When Al1 La2 Ru3 in P63/mmc is calculated with DFT (r2SCAN), the net magnetization is 0.3 μB/atom.
When Y11Ir4Zn9 in Cmmm is calculated with DFT (r2SCAN), the shortest Ir–Zn bond length is 2.73 angstrom, the shortest Y–Ir bond length is 2.83 angstrom, the first-neighbor distance r(Zn–Zn) is 2.90 angstrom and the shortest Y–Zn bond length is 3.02 angstrom.
We ran DFT (r2SCAN) on C1 Pt2 Ta4 in Fd-3m and found that its bare plasma frequency ωpl is 1.75 eV, its rms band velocity at the Fermi level is 1.67 ×10⁵ m/s and its product of electrical resistivity ρ and carrier mean free path λ is 29.6 ×10⁻¹⁶ Ω m².
When La2 Sn1 Zn1 in Fm-3m is calculated with DFT (r2SCAN), the λ at the reflectance dip is 690 nm and the reflectance at the dip is 49 %.
We ran DFT (r2SCAN) on Ge3 Li1 Sr2 in Fddd and found that its average Bader charge of Li is 0.83 e, its average Bader charge of Sr is 1.37 e and its average Bader charge of Ge is -1.19 e.
We ran r²SCAN+U on AgUF6 in R-3 and found that its saturation magnetization is 0.083 T.
When In1 P3 in R-3m is calculated with DFT (r2SCAN), the bulk elastic modulus is 59 GPa.
We ran DFT (r2SCAN) on Ag3PdF8 in R-3m and found that its magnetic moment on the silver atom is 0.22 μ_B.
When Ag2MgTeS4 in Imma is calculated with DFT (r2SCAN), the S 3p-band center vs. EF (occupied states) is -3.29 eV.
We ran DFT (r2SCAN) on Ca1 La3 Ni8 in R3m (remark: metallic, and in good metals electrons carry most of the heat) and found that its bulk-to-shear modulus ratio is 3.39, its longitudinal sound velocity vL is 4.31 km/s, its sound velocity vT (shear mode) is 1.98 km/s, its average sound speed v_avg is 2.24 km/s, its ΘD is 265 K and its κ_min is 0.73 W/mK.
When Hf3Rh4Al in P4/mmm is calculated with DFT (r2SCAN), the Hf 5d projected DOS at the Fermi level (states/eV per Hf atom) is 0.54, the Rh 4d projected DOS at the Fermi level (states/eV per Rh atom) is 0.54 and the Al 3p projected DOS at the Fermi level (states/eV per Al atom) is 0.28.
We ran r²SCAN + spin-orbit coupling on NbMn4Pt15 in P4/mmm and found that its magnetocrystalline anisotropy constant is -0.57 MJ/m³, its E_MAE is -0.27 meV per magnetic atom and its spin magnetization μ₀M is 0.73 T.